Simulation summary

| compound | space group | case | functional | result |
|---|---|---|---|---|
| Mg3BN3 | P4/mmm | +2% biaxial strain in the (001) plane | HSE | calculated minimum direct band gap 1.296 eV |
| Al2TiSi | I4/mmm | at the lattice parameters of ZrAl2Si | SevenNet-l3i5 (machine-learned potential) | lowest zone-center optical phonon frequency (negative if imaginary) 80.75 cm⁻¹ |